DFT results

Within r2SCAN+rVV10, polar orthorhombic (Pca21) HfO2 with La on 12.5% of the cation sites and Ta on 12.5% of the cation sites (stress-free, one quasi-random Hf24La4Ta4O64 cell) (remark: the polar phase is strongly distorted) is found to have a La effective coordination number of 7.1, an average first-shell bond length of La of 2.396 Å, a Hf effective coordination number of 6.4, an average first-shell bond length of Hf of 2.128 Å, a Ta effective coordination number of 5.6 and an average first-shell bond length of Ta of 1.981 Å.

Within DD-PBE0 on r2SCAN geometries, interstitially incorporated Co in amorphous HfO2 (q = 0, ensemble mean over amorphous models, lowest-energy site in each) (remark: not checked against measurements; a learned potential made the glass; the glass settled further in some cells) is found to have a solution energy relative to a free Co atom of -1.48 eV.

Within r2SCAN+rVV10, WF6 adsorbed on H-terminated 4H-SiC(0001), with one H on each top Si atom (not dissociated, surface concentration 1.02E14 cm-2) (remark: not checked against measurements) is found to have an E_ads (negative for stable adsorption) of -0.22 eV.

Within a mean-field microkinetic model on r2SCAN+rVV10//rev-vdW-DF2 (worse than guessing on published processes), thermally activated ALD of ruthenium on Ru(0001) using Ru(η6-C6H5Et)(η4-1,3-C6H8)/CH3CH(CH3)OH cycles (doses: 10 Pa for 2 s then 100 Pa for 10 s, with 5 s purges, PhEt: ethylbenzene, chd: 1,3-cyclohexadiene) (remark: this model missed its lab check; the model has no sink for the precursor's carbon, so any that stays limits growth; no growth of Ru, with solid C favoured; that may be false, as this functional puts deposition too far uphill) is found to have a net GPC (Ru, 100 °C) of 0.00 atoms/nm², a net GPC (Ru, 200 °C) of 0.00 atoms/nm², a net GPC (Ru, 300 °C) of 0.00 atoms/nm² and a net GPC (Ru, 400 °C) of 0.00 atoms/nm².

Within RPBE on rescaled rev-vdW-DF2 geometries, an interstitial O atom beneath the θ-CuAl2(001) surface with Al termination (adsorbate density 9.6 O nm⁻² (7/cell), lowest-energy subsurface position of the weakest-bound atom for depths down to 2.15 Å, remaining adsorbates on the surface) (remark: the same calculation in rev-vdW-DF2 missed its lab check on pure metals; the layer reconstructs the surface, and other reconstructions may be lower; a host atom moved far off its site) is found to have an energy referenced to oxygen adsorbed on the surface of -0.19 eV.

Within r²SCAN, an O atom (bonded to 2 Ga; 3.18 Å from the defect) at an O vacancy holding two H (charge 0; as two H on metals; the missing O was bonded to 3 Ga; nearest metals Ga at 1.6 Å, Ga at 2.0 Å, Ga at 2.1 Å, Ga at 3.5 Å and Ga at 3.5 Å) in amorphous Ga-Zn oxide (Ga:Zn = 5:1) (remark: such values missed their lab check; a learned potential made the glass; the sign means little, as η is near 1) is found to have a ¹⁷O NMR quadrupolar coupling parameter C_Q of -4.91 MHz and an asymmetry parameter η of the electric field gradient tensor of 0.91.

gaseous PI3 (name: phosphorus triiodide) was studied in binary-encounter-Bethe (BEB) theory on Hartree-Fock orbitals with an ωB97M-V threshold (remark: not checked against measurements), where its total electron-impact ionization cross section at 10 eV equals 0.269 Å², its total electron-impact ionization cross section at 12 eV equals 2.13 Å², its total electron-impact ionization cross section at 15 eV equals 5.67 Å², its total electron-impact ionization cross section at 20 eV equals 10.6 Å², its total electron-impact ionization cross section at 30 eV equals 15.9 Å² and its total electron-impact ionization cross section at 50 eV equals 18.8 Å².

Within transition-state theory on r2SCAN+rVV10, the reaction butanal → C4H7O* + H* (as an enolate) on amorphous WO3 with 4.1 OH per nm² (a model of tungsten's native oxide) (1.46 nm² cell, gas at 10 Pa) (remark: this method missed its lab check on sticking probabilities; a lower path may exist; one patch of a glass that a learned potential made; the product can fall back, so it assumes a further step that takes 1 s; with estimated vibrations) is found to have a log₁₀ of the net reaction rate per surface site (s⁻¹) at 150 °C, side reactions ignored of -12.9, a log₁₀ of the net reaction rate per surface site (s⁻¹) at 250 °C, side reactions ignored of -13.3, a log₁₀ of the net reaction rate per surface site (s⁻¹) at 350 °C, side reactions ignored of -13.5 and a log₁₀ of the net reaction rate per surface site (s⁻¹) at 450 °C, side reactions ignored of -13.6.

Within rev-vdW-DF2//r2SCAN+rVV10, the reaction Mo(C6H6)2 → C12H11Mo* + H* (by C-H scission) on clean Pt(111) (surface cell area 1.07 nm²) (remark: r2SCAN+rVV10 missed its lab check on barriers; crowded by its periodic images; its electronic state is in doubt; the adsorbed molecule has a nearly broken bond) is found to have an activation barrier relative to the adsorbed state of 1.31 eV.

Within HSE06-D3(BJ)//r2SCAN+rVV10, the reaction O-GaMe2* + NH2 → O-GaMe(CH2)* + NH3 (hydrogen abstraction by a radical; following O-H* + GaMe3 → O-GaMe2* + CH4; the grafted Ga is bonded to one O and one OH of the surface) on low-cristobalite SiO2(101) carrying 4.9 single (Q³) SiOH groups per 100 Å² (cell area 1.63 nm²) is found to have a computed gap between the highest occupied and lowest unoccupied levels of the unreacted thin slab (surface states included) of 6.05 eV, a position of the slab's highest filled level on the vacuum scale prior to the reaction step of -7.37 eV, a slab LUMO energy relative to vacuum before the reaction step of -1.32 eV, a computed thin-slab band gap including surface states at the transition state of 3.17 eV, a computed band gap of the thin slab after the reaction step (surface states included, any gas-phase product removed) of 3.86 eV and a top of the slab's occupied states referenced to vacuum after the step once any gaseous product has left of -6.46 eV.

Within r2SCAN with semicore states, a Ga atom (bonded to 4 O at 1.81 to 1.85 Å) in amorphous indium gallium zinc oxide with an atomic ratio of In:Ga:Zn = 3:1:2 (undefected host, quenched structure no. 4) (remark: such values missed their lab check; a learned potential made the glass) is found to have a C_Q(⁷¹Ga) of 10.5 MHz.

Within GGA-PBEsol, wurtzite-structure ZnO containing 4.17 at.% sodium and 4.17 at.% indium relative to total cations (zero stress, one Zn44Na2In2O48 special quasirandom structure (SQS)) (remark: not checked against measurements) is found to have a longitudinal wave velocity along the c axis at constant electric displacement of 6.13 km s⁻¹.

Within r2SCAN-D4//ωB97X-D3(BJ), the electron-induced heterolytic dissociation W(CO)2(NH3) → W(CO)2⁻ + NH3⁺ in the gas phase (remark: not checked against measurements) is found to have a thermochemical onset at 0 K of 9.74 eV.

Within HSE06//r2SCAN+rVV10, fluorinated wurtzite ZnO(0001), with 5.6 bridging F per nm² (remark: the slab has an unscreened polarization field; a thin slab's edges, which may be those of its other face) is found to have a valence band maximum relative to vacuum of -7.65 eV and an energy of the bottom of the conduction band, with the vacuum level as zero of -4.71 eV.

Within binary-encounter-Bethe (BEB) theory on Hartree-Fock orbitals with an ωB97M-V threshold, gaseous InClI2 (name: chlorodiiodoindium) (remark: not checked against measurements) is found to have a peak value of the total electron ionisation cross-section Q_ion of 16.4 Å² and an energy of the electron-impact ionisation cross-section maximum of 62 eV.

CH2NH2 adsorbed on the (010) surface of NiSi with mixed Ni/Si termination (lattice parameters b < a < c) was studied in RPBE//rev-vdW-DF2 (remark: the same calculation in rev-vdW-DF2 missed its lab check), where its formation energy (gas-phase references: CH4, NH3, H2) equals 0.56 eV.

the first transition state in the aqueous cleavage of the Si-O bond of Si(OH)3-OH by NH2O⁻ (3 further explicit waters, etchant at 1 mol/L, associative path; at this point: Si-O forms) was studied in B3LYP-D4/C-PCM, where its d(Si–O) for the bond to the leaving group equals 1.706 Å, its imaginary frequency magnitude equals 169 cm^-1, its internuclear distance of the nascent Si–O bond equals 2.283 Å and its angle between the forming bond and the leaving-group bond equals 178 °.

Within transition-state theory on r2SCAN+rVV10, the reaction Ru(PhEt)(Et-chd·H)* + H2 → RuH(PhEt)* + Et-chd·H2 on amorphous Al2O3 with 7.2 OH per nm², carrying the product of O-H* + Ru(PhEt)(Et-chd) → O-Ru(PhEt)(Et-chd·H)* (1.11 nm² cell, gas at 10 Pa) (remark: not checked against measurements; a higher saddle may lie on the way; a lower path may exist; its electronic state is in doubt; one patch of a glass that a learned potential made; the slab has a lower form; with estimated vibrations) is found to have a log₁₀ of the net reaction rate per surface site (s⁻¹) at 150 °C, side reactions ignored of -13.4, a log₁₀ of the net reaction rate per surface site (s⁻¹) at 250 °C, side reactions ignored of -10.1, a log₁₀ of the net reaction rate per surface site (s⁻¹) at 350 °C, side reactions ignored of -7.9 and a log₁₀ of the net reaction rate per surface site (s⁻¹) at 450 °C, side reactions ignored of -6.2.

gaseous ZnCl2 in the saturated vapor over solid ZnCl2 (framework structure, space group P21/c, 12 formula units per primitive cell) was studied in r2SCAN+rVV10//rev-vdW-DF2 (remark: the same calculation in rev-vdW-DF2 missed its lab check on differences between like compounds; melting and decomposition are ignored), where its mole fraction x at the 1 Torr vapor-pressure temperature equals 0.98.

Within PBEsol + transition-state theory with r2SCAN vibrations, a single silicon adatom on the silicon/zirconium-terminated (001) face of CrB-structured ZrSi (bulk-terminated surface) (remark: the same calculation in r2SCAN missed its lab check on pure metals' adatoms; this ideal face wouldn't be stable in equilibrium) is found to have a lg D_defect (D in cm²/s, 300 °C, ⊥ [100]) of -20.4.

Within HSE06 on r2SCAN geometries, an additional molybdenum atom in an amorphous SiOCN matrix containing 11% hydrogen (mean over the most stable site of each cell) (remark: not checked against measurements; the glass is a bond-switching model) is found to have a (3+/2+) defect level above the top of the valence band of 0.35 eV, a (2+/+) defect level above the top of the valence band of 1.64 eV and a (+/0) defect level above the top of the valence band of 2.71 eV.

the reaction of AlH(CH3)2 with H2O2 to form Al(CH3)2(OOH) and H2 in the gas phase was studied in PW6B95-D3(BJ)//ωB97X-D3(BJ) (remark: the same calculation in ωB97M-V missed its lab check on activation energies), where its ΔH‡(298 K) relative to separated reactants on the singlet surface equals -23.4 kJ mol⁻¹.

Within GGA-PBEsol, monoclinic (P21/c) ZrO2 with Si on 6.25% of the cation sites (clamped to the polar phase's (001) plane at -3% biaxial strain, in its own lowest orientation, one quasi-random Zr30Si2O64 cell) (remark: not checked against measurements) is found to have a relative energy (polar Pca2_1 film = 0) of -46.5 meV per formula unit.

gaseous Ni(CO)2(PMe3) (name: dicarbonyl(trimethylphosphine)nickel) was studied in ωB97X-D3(BJ), where its Ni(center)–C(ligand) distance equals 1.785 Å, its Ni–P separation equals 2.189 Å, its carbon–nickel–carbon angle equals 124 °, its minimum C-Ni-P angle equals 117 ° and its ∠(C–Ni–P)_max equals 118 °.

a single Ta adatom on θ-TaN(0001), with a full layer of NH in the places of the next N (surface reaction allowed) was studied in r2SCAN+rVV10 (remark: this method missed its lab check; it reacts with the surface, and a lower structure may well be missing; the program warned about an electronic state; the slab's magnetism may be an artefact; an idealized termination), where its atomic binding energy to the surface, referenced to the atom in vacuum (positive if bound) equals 8.74 eV.

the reaction tmeda* → CH3N(CH3)CH2CHN(CH3)CH3* + H* on Co(0001) (tmeda: tetramethylethylenediamine) was studied in RPBE//rev-vdW-DF2 (remark: the reactant is unbound in this method, so this means little), where its E_TS − E_IS, with the adsorbed reactant as initial state equals 0.61 eV.

He bound to a monovacancy in iridium (Fm-3m, #225) (He adjacent to 12 Ir) was studied in r²SCAN (remark: rough, from a coarse k-mesh), where its V_rel equals -2.6 Å^3.

Within HSE06, Ti at an interstitial site in baddeleyite-type hafnium oxide (N↑ − N↓ equivalent to 0 μB at q = +4 and 1 μB at q = +3) is found to have a (4+/3+) defect level above the top of the valence band of 2.19 eV and a (4+/3+) defect level below the bottom of the conduction band of 3.53 eV.

Br_Ir in IrAl(110) (Al/Ir-terminated, site depth 2.3 Å) was studied in rev-vdW-DF2, where its vertical offset of Br above the highest atoms of the clean substrate equals -1.71 Å, its off-centre displacement of the bromine atom equals 0.68 Å, its minimum Br–Al interatomic distance equals 2.65 Å, its minimum Br–Ir interatomic distance equals 2.66 Å, its partial charge on Br from Bader analysis equals -0.69 e and its greatest distance moved by a host atom equals 0.56 Å.

the gas-phase reaction IrHCl2 → IrCl + HCl was studied in transition-state theory on ωB97M-V//PBE0-D3(BJ) (remark: not checked against measurements; the saddle lies below the separated products; spin-orbit coupling is treated only roughly), where its log10(k∞/s⁻¹) at 200 °C equals -8.1, its log10(k∞/s⁻¹) at 300 °C equals -3.9 and its log10(k∞/s⁻¹) at 400 °C equals -0.9.

Within r²SCAN, a Se dopant on a Si site in zinc-blende SiGe (ordered compound, not a random alloy, M_tot(q = +1) = 1 μB, M_tot(q = 0) = 0 μB) (remark: such energies were too low in their lab check) is found to have a photon energy of vertical emission on electron capture at charge +1, if radiative of 0.24 eV, a vertical absorption energy for exciting an electron from the defect at charge 0 to the conduction band of 0.28 eV, a photon energy of vertical emission on hole capture at charge 0, if radiative of 0.49 eV and an optical ionization energy (vertical) for hole detrapping from charge +1 of 0.54 eV.

Interstitial Cl (Cl_{i}) diffusion in OsAl (Pm-3m, #221) (rate-limiting transition state for 3D diffusion, Cl with 3 Al and 2 Os neighbors) was studied in r²SCAN (remark: rough, from a coarse k-mesh), where its V_rel equals 24.2 Å^3.